Simulation summary

At the HSE06 hybrid DFT level, Al3As2Sb (P63mc) shows a theoretical smallest direct gap of 1.404 eV.

According to TM, AsCaZn(0 1 0) surface (C2/m, monoclinic) (10.5 Å film) has a theoretical smallest direct gap of 0.653 eV.